Simulation summary

At the HSE06 level, interstitial Ir in monoclinic HfO2 [P21/c] (charge 0, spin 1/2, about C1 symmetry, nucleus: O with 4 Hf at 2.06 to 2.38 Å, 2.54 Å from the atom with the most spin) (remark: this charge is never the stable one) shows a ¹⁷O Fermi contact term of -9.04 MHz, a ¹⁷O anisotropic HFCC A<sub>aniso</sub> (A∥ = A<sub>iso</sub> + 2A_aniso) of -2.53 MHz, a quadrupolar coupling constant χ of oxygen-17 of -1.05 MHz, a η<sub>EFG</sub> of 0.52, a net spin within the atom's Voronoi cell of 0.017 electrons and a PAW-sphere s spin population of the atom of 0.001 electrons.
According to PBEsol on HSE06 geometries, La on Al's site next to Y on Al's site in α-Al2O3 [R-3c] (charge +1, spin 1/2, about C1 symmetry, nucleus: O with 4 Al at 1.82 to 1.98 Å, 2.76 Å from the atom with the most spin) has a ¹⁷O Fermi contact term of -2.07 MHz, a ¹⁷O anisotropic HFCC A<sub>aniso</sub> (A∥ = A<sub>iso</sub> + 2A_aniso) of -4.22 MHz, a quadrupolar coupling constant χ of oxygen-17 of 2.11 MHz and a net spin within the atom's Voronoi cell of 0.025 electrons.
At the PBEsol on HSE06 geometries level, Mo on the Zr site in monoclinic zirconium dioxide (charge +1, spin 1/2, about C1 symmetry, nucleus: O with 1 Mo at 1.93 Å and 2 Zr at 2.15 to 2.24 Å, 1.93 Å from the atom with the most spin) shows a ¹⁷O Fermi contact term of 1.26 MHz, a ¹⁷O anisotropic HFCC A<sub>aniso</sub> (A∥ = A<sub>iso</sub> + 2A_aniso) of -6.15 MHz, a quadrupolar coupling constant χ of oxygen-17 of -2.59 MHz and a net spin within the atom's Voronoi cell of 0.035 electrons.